Simulation summary

Compound, Symmetry, Case, Functional, Remark, Result
α-quartz SiO2(10-10) surface with vicinal silanols at 7.6 per square nanometre, -, "In atom (bonded to 3 C, and to O of the surface) of intact adsorbed InMe3, coverage 0.76 × 10¹⁴ cm⁻²", HSE06 ΔSCF on r²SCAN+rVV10 geometries, "its lab check passed, but had no case like this; its calibration, in a metal, may not carry over", "E_B(In 3d5/2) (adsorbate-free surface E_vac = 0, calibrated to one experimental line) 449.55 eV"
cobalt (Co), P63/mmc, "unsupported 0.79-nm-thick nanosheet with (0001) faces, made, 4-atomic-layer slab, ordered F adsorption on the top side at a coverage of 9.6 × 10¹⁴ atoms/cm²", RPBE on rescaled PBEsol geometries, this method missed its lab check on elements' work functions, (Φ_top + Φ_bottom)/2 5.33 eV
β-Si3N4(0001) with 6.0 F and 6.0 NH per nm², -, "etch step (*N)2(*NH)SiF + H2O(g) → (*N)(*NH)SiF(OH) + *NH (H2O breaking the Si-N back bond (to *N)), 1.50 nm² cell", rev-vdW-DF2//r²SCAN+rVV10, r2SCAN+rVV10 missed its lab check on barriers, E(TS) − E(adsorbed reactants) 1.68 eV; TS energy relative to isolated reactants 1.29 eV; activation energy of the reverse reaction 0.47 eV
zirconium disilicide (ZrSi2), Cmcm, "Cl interstitial (Cl_i), lowest-energy site, Cl kicks out Si and occupies its site, Cl coordinated by 2 Zr and 7 Si, host Si displaced off-lattice, Cl referenced to HCl with H2 as by-product", DFT-r2SCAN, not checked against measurements, solution energy E_sol excluding zero-point energy 4.79 eV; solution energy E_sol including zero-point energy 4.78 eV
reaction Ni(CH2CHCH2)(Cp)* → Ni(CH2CHCH)(Cp)* + H* on Al/Ni-terminated NiAl(110) precovered with 10.7 H per nm², -, slab area 0.94 × 10⁻¹⁴ cm² per cell, RPBE//rev-vdW-DF2, "the barrier may be too high, as the path starts above the reactants' lowest state", "E_TS − E(gas-phase reactant) 2.15 eV; transition-state destabilization relative to the clean surface, both energies referenced to the gas (positive = less stable) 0.58 eV"
an O vacancy holding one H in amorphous In-La oxide (In:La = 5:1), -, -, DFT-HSE06, a learned potential made the glass; not checked against measurements, "site-to-site standard deviation of the H incorporation energy into the vacancy from H2 gas, per H, q = 0 (empty) and q = +1 (filled), E_F at the CBM 0.33 eV; site-to-site standard deviation of the H incorporation energy into the vacancy from H2 gas, per H, q = +2 (empty) and q = +1 (filled), E_F at the CBM 0.14 eV"
bixbyite indium oxide, Ia-3, "Zn–Hf complex (Zn_In–Hf_In), charge +1, spin 1/2, on the In site with 6 O at a mean 2.19 Å and the In site with 6 O at a mean 2.19 Å, about C1 symmetry, nucleus: Zn with 6 O at 2.06 to 2.31 Å, part of the defect, 2.08 Å from the atom with the most spin", r²SCAN on HSE06 geometries, "a lower, rearranged state exists; the isotropic part lacks core polarization", ⁶⁷Zn isotropic hyperfine interaction A_iso -52.4 MHz; ⁶⁷Zn anisotropic hyperfine constant b (A∥ = a + 2b) -6.72 MHz
amorphous In-Zn oxide (In:Zn = 1:1), -, "Zn atom (bonded to 4 O; to 3 O without the defect; 3.52 Å from the defect) at interstitial H (charge -1; as a hydroxyl; nearest metals Zn at 2.4 Å, Zn at 2.5 Å, Zn at 2.6 Å, Zn at 2.8 Å and In at 3.3 Å)", LAK on r²SCAN geometries, "such values missed their lab check; a learned potential made the glass; it may ionize in a larger cell; metals trap two of the electrons, and in HSE06 such forms are almost never as stable as charge +1", zinc-67 quadrupolar coupling C_Q 35.7 MHz
amorphous InGaZnO4 with a low mass density of 5.24 g cm⁻³, -, "O atom (neighbours Ga at 1.83 Å (which has 4 O), Zn at 1.90 Å (3 O), In at 2.08 Å (6 O); 2.93 Å from the defect) at an O vacancy (charge 0; the missing O was bonded to 2 Ga and 2 Zn; nearest metals Ga at 1.5 Å, Ga at 1.6 Å, Zn at 2.5 Å, Zn at 3.3 Å and Zn at 3.6 Å), broadened by 1 eV, energy scale aligned to the experimental peak of ZnO", r²SCAN with half a core hole, such values missed their lab check; a learned potential made the glass, O K-edge absorption threshold (taken at a cross-section of 0.25 Mb) 531.63 eV; O K-edge XAS centroid (528–548 eV) 539.01 eV; 1st peak energy in O K-XANES (of 3 peaks) 534.3 eV; energy of the 2nd of 3 maxima in the oxygen K-edge X-ray absorption spectrum 538.1 eV; O K-edge absorption peak energy (3rd of 3 peaks) 540.6 eV
gaseous MoBr(CO)2, -, name: bromodicarbonylmolybdenum, binary-encounter-Bethe (BEB) theory on G0W0 levels//ωB97X-D3(BJ), not checked against measurements; a ground state's spin is unsure, peak total electron-impact ionisation cross-section 15.9 Å²; peak position of the electron-impact ionization cross section 74 eV
"substrate-free Hf0.5Zr0.5O2 film with a thickness of 8 cation layers, cut parallel to the (011) plane of the polar Pca21 crystal", -, "polar axis: c, ordering: alternate Hf/Zr planes, surface substitution: O → NH, count on each face: 1 per 37 Å² cell", one-shot HSE06 on r²SCAN+rVV10 orbitals and geometries, not checked against measurements; includes the effect of the field from its faces' net charge; the bare film is only metastable; it may have no barrier to the lower form; only metastable, "total-energy change per substitution of NH for O on the bare film, with uptake of NH3 and release of H2O (negative when energetically favoured) 1.020 eV"
amorphous Ga-Zn oxide (Ga:Zn = 1:1), -, "O atom (bonded to 2 Ga and 1 Zn at 1.79 to 2.03 Å), defect-free, quenched sample 3", DFT-r2SCAN, such values missed their lab check; a learned potential made the glass, ¹⁷O C_Q -4.30 MHz; quadrupolar asymmetry parameter η_Q 0.87
a-In–Ga–Zn–O with cation ratio In:Ga:Zn = 4:1:1, -, "O atom (bonded to 3 In and 1 Zn; 3.31 Å from the defect) at an O vacancy (charge +2; the missing O was bonded to 2 In and 1 Ga; nearest metals In at 2.5 Å, Ga at 2.6 Å, In at 2.6 Å, In at 3.2 Å and In at 3.5 Å)", DFT-r2SCAN, "not checked against measurements; a learned potential made the glass; without the cell's charged background, about 0.2 eV higher per unit of positive charge; with the core hole its sign may differ", "O 1s binding energy shift in the initial-state approximation, relative to the O mean in the pristine film 0.11 eV; initial-state ΔBE(O 1s) vs. the same atom without the defect -0.04 eV"
Rh, Fm-3m, "Ti-H pair (Ti on Rh's site and interstitial H), 108-site supercell, 2.07 Å apart, sharing 4 host neighbours, H beside 5 Rh", DFT-r2SCAN, not checked against measurements, E_b (positive if bound) 0.029 eV
B-doped silica glass with B/Si = 4/15 (simulated as Si30B8O72), -, "reaction Si-O + NH3 → Si-NH2 + H-O of one molecule with one Si-O bond, one bond chosen as representative, 1.61 Å long, coordination 4 O at the attacked Si and 2 Si at the leaving O, angle at that O 153°", rev-vdW-DF2 on r²SCAN+rVV10 geometries, "barely checked against measurements; the glass is a bond-switching model; probably about 0.2 eV too low, to judge by coupled cluster on molecules", transition-state energy relative to the gas-phase molecule and pristine glass 1.54 eV
the reactant complex of the gas-phase silylation Mo(N(CH3)2)4 + SiH2Cl2 → Mo(N(CH3)2)3(SiHCl2) + HN(CH3)2, -, singlet, ωB97X-D3(BJ), -, Mo-N internuclear distance for the bond broken in going from reactants to products 2.13 Å; Mayer bond order of the Mo–N bond broken in the reaction 0.53; H-Si internuclear distance for the bond broken in going from reactants to products 1.48 Å; Mayer bond order of the H–Si bond broken in the reaction 0.93; molybdenum–silicon distance for the bond that the reaction forms 3.20 Å; Mayer bond order of the new Mo–Si bond made by the reaction 0.06
GaN(0001) slab with a mixed top termination of 75% Ga–OH and 25% Ga–H2O, -, "surface O atom (bonded to H and Ga; accepting an H bond from N, donating an H bond to O; level with the adsorbate-free surface's top heavy atom) beside reacted aniline (turned into C6H8N (with H from the slab, with no bond to the surface)), coverage 0.95 × 10¹⁴ cm⁻²", PBEsol ΔSCF on r²SCAN+rVV10 geometries, "its lab check passed, but had no case like this; the slab has an unscreened polarization field; the surface is metastable, as it has a lower form; the slab's own field lowers the top's lines by roughly 0.2 eV against the substrate's; other products may be lower", "E_B(O 1s) (adsorbate-free surface E_vac = 0, calibrated to one experimental line) 535.98 eV"
gaseous SiMe3(NEtMe), -, name: (ethylmethylamino)trimethylsilane, G0W0@ωB97X-D3(BJ)//ωB97X-D3(BJ), not checked against measurements, "ionisation energy of occupied level 14, counted from the highest, degenerate levels grouped 21.6 eV; ionisation energy of occupied level 15, counted from the highest, degenerate levels grouped 21.9 eV; ionisation energy of occupied level 16, counted from the highest, degenerate levels grouped 22.9 eV; ionisation energy of occupied level 17, counted from the highest, degenerate levels grouped 23.9 eV; ionisation energy of occupied level 18, counted from the highest, degenerate levels grouped 27.5 eV"
atomistic model 3 of SiO2 on the (001) surface of silicon, -, Si atom (bonded to 3 O at 1.63 to 1.65 Å and 1 Si at 2.53 Å; 1.3 Å from the defect's centre; 4.6 Å into the amorphous SiO2 from the interface) at an O vacancy (charge 0; 5.6 Å into the amorphous SiO2 from the interface) in a stack, HSE06 ΔSCF, atoms' shifts narrowly missed their lab check; one small model of the interface; the frozen core made Si's shifts 12% too large in test molecules; includes this model's interface dipole, BE(Si 2p) − mean BE(Si 2p inside defect-free Si) 3.57 eV
rutile (titanium dioxide), -, "vacancy–Ga complex (V_O–Ga_Ti), charge +2, spin 1/2, about C1 symmetry, nucleus: Ti with 6 O at 1.87 to 2.14 Å, 2.14 Å from the atom with the most spin", DFT-HSE06, -, isotropic part of the ⁴⁷Ti hyperfine tensor 2.96 MHz; A_dip(⁴⁷Ti) (A∥ = A_iso + 2A_dip) -0.15 MHz; quadrupole coupling constant eQV_zz/h for titanium-47 -22.8 MHz; electric field gradient asymmetry parameter 0.50; net spin within the atom's Voronoi cell -0.019 electrons; local s-channel spin population (PAW-sphere projection) -0.001 electrons
zirconium diboride (ZrB2), P6/mmm, "solute Cd atoms, chemical potentials bounded by the elemental phases or spontaneous vacancy formation, competing compounds not considered", DFT-r2SCAN, not checked against measurements; may not be converged with the cell's size; this route is in doubt, "equilibrium activation energy for diffusion by the interstitial mechanism, relative to its most stable site (Zr-rich limit) 10.96 eV; equilibrium activation energy for diffusion by the interstitial mechanism, relative to its most stable site (B-rich limit) 13.31 eV"
NH3* dissociation to NH2* and H* on Ru(0001) with 1.9 preadsorbed methylcyclopentadienyl groups per nm², -, slab area 1.59 × 10⁻¹⁴ cm² per cell, RPBE//rev-vdW-DF2, any barrier to entering the layer is left out, E_TS − E(gas-phase reactant) 0.87 eV
"Ti-doped Si (Fd-3m, 3.9×10²⁰ cm⁻³, 0.781 at.% substitutional Ti)", -, "neutral dopants on a regular lattice, r2SCAN cell of the dopant-free crystal, SOC off", HSE06 on r²SCAN geometries, not checked against measurements, mean position above E_v of the Ti d level in the conduction band 1.81 eV; lower edge of the resonant Ti d level in the CB with respect to the VBM 1.20 eV; upper limit of the conduction-band Ti d level above the valence band maximum (VBM) 2.25 eV; fractional occupation of the Ti d level in the conduction band 0.0 %; projection of the conduction-band Ti d level onto the Ti atom 47 %
pristine surface of amorphous HfO2, -, "C atom (in C2H3O2; bonded to 3 H and C) of reacted acetic acid (split into C2H3O2 (on Hf) and H (on O)), coverage 0.84 × 10¹⁴ cm⁻²", r²SCAN+rVV10, "one small patch, and a learned potential made the glass; other products may be lower", internuclear distance of the carbon-hydrogen bond 1.09 Å; C–C bond length 1.50 Å; vertical offset Δz from the highest non-H atom of the pre-adsorption surface 2.4 Å
amorphous In-Zn-O with In:Zn = 2:1, -, "O atom (bonded to 3 In and 1 Zn; 3.95 Å from the defect) at an O vacancy holding two H (charge +2; as one H on metal and a hydroxyl; the missing O was bonded to 4 In; nearest metals In at 2.1 Å, In at 2.3 Å, In at 2.3 Å, In at 2.7 Å and Zn at 3.7 Å)", DFT-r2SCAN, such values missed their lab check; a learned potential made the glass, ¹⁷O C_Q 3.13 MHz; quadrupolar asymmetry parameter η_Q 0.81
gas-phase dissociative ionization e⁻ + Ru(NH2)(hfac)(CO)2 → Ru(hfac)(CO)2 + NH2⁺ + 2 e⁻, -, hfac: hexafluoroacetylacetonato, ωB97M-V//ωB97X-D3(BJ), not checked against measurements, thermochemical threshold E_th(0 K) 13.23 eV
"thermal ALD of RuAl on Al/Ru-terminated RuAl(110) from Ru(Me-amd)2(CO)2, then Al(CH3CH(CH2)CH3)3", -, "doses: 10 Pa for 2 s then 100 Pa for 10 s, with 5 s purges, Me-amd: N,N'-dimethylacetamidinate", a mean-field microkinetic model on optB88-vdW//rev-vdW-DF2 (worse than guessing on published processes), "this model missed its lab check; the precursor already loosens a ligand as it lands; the model has no sink for the precursor's carbon, so any that stays limits growth; no growth of RuAl, with solid C favoured; that may be false, as this functional puts deposition too far uphill; not yet steady", net Al atom uptake per ALD cycle at 200 °C 0.0071 atoms/nm²; net Ru atom uptake per ALD cycle at 200 °C 0.00 atoms/nm²; net Al atom uptake per ALD cycle at 300 °C 0.022 atoms/nm²; net Ru atom uptake per ALD cycle at 300 °C 0.00 atoms/nm²
H-covered AlN(000-1), -, "reaction AlCH3(g) → AlCH3* (adsorption of a growth species), three in four outer atoms covered by H, A = 1.00 nm²", r²SCAN+rVV10, "its k-points omit Γ, so the gap may be too wide", "calculated electronic gap of the thin slab with its surface states, prior to adsorption 3.58 eV"
amorphous Ga-Zn-O with Ga:Zn = 1:2, -, "Ga atom (bonded to 4 O; 3.65 Å from the defect) at interstitial H (charge +1; as a hydroxyl; nearest metals Zn at 2.3 Å, Zn at 2.4 Å, Ga at 2.5 Å, Zn at 2.5 Å and Zn at 2.5 Å)", DFT-r2SCAN, "not checked against measurements; a learned potential made the glass; without the cell's charged background, about 0.2 eV higher per unit of positive charge; with the core hole its sign may differ", "Ga 1s binding energy shift in the initial-state approximation, relative to the Ga mean in the pristine film 0.25 eV; initial-state ΔBE(Ga 1s) vs. the same atom without the defect 0.21 eV"
barium fluoride (BaF2), Fm-3m, "fluorite structure, uniaxial tension along [100], all other stress components relaxed", DFT-r2SCAN, past the first instability in r2SCAN, separation of the neighboring fluorine atoms pulled apart most under tensile loading to 32.5% strain 4.104 Å; separation of the neighboring fluorine atoms pulled apart most under tensile loading to 35% strain 4.181 Å; separation of the neighboring fluorine atoms pulled apart most under tensile loading to 37.5% strain 4.259 Å; separation of the neighboring fluorine atoms pulled apart most under tensile loading to 40% strain 4.336 Å; separation of the neighboring fluorine atoms pulled apart most under tensile loading to 42.5% strain 4.414 Å; separation of the neighboring fluorine atoms pulled apart most under tensile loading to 45% strain 4.491 Å
zinc oxide (ZnO), -, "Cu–Al complex (Cu_Zn–Al_Zn), charge +1, spin 1/2, about Cs symmetry, nucleus: Zn with 4 O at 1.96 to 1.97 Å, 3.28 Å from the atom with the most spin, mean of 2 alike", DD-PBE0 on HSE06 geometries, the isotropic part lacks core polarization, ⁶⁷Zn isotropic hyperfine interaction A_iso -1.28 MHz; ⁶⁷Zn anisotropic hyperfine constant b (A∥ = a + 2b) 0.18 MHz
amorphous In-Ga-O with In:Ga = 2:1, -, "In atom (with a share of the trapped electrons; neighbours O at 2.17, 2.21, 2.26, 2.32 and 2.36 Å; nearest metal In at 2.87 Å; 2.81 Å from the defect) at interstitial H (charge -1; as a hydroxyl; nearest metals Ga at 2.4 Å, In at 2.5 Å, In at 2.7 Å, In at 2.7 Å and In at 2.8 Å)", LAK ΔSCF on r²SCAN geometries, "not checked against measurements; a learned potential made the glass; metals trap two of the electrons, and in HSE06 such forms are almost never as stable as charge +1; without the cell's charged background, about 0.2 eV higher per unit of positive charge", ΔBE(In 3d) relative to the In mean in the defect-free film -0.35 eV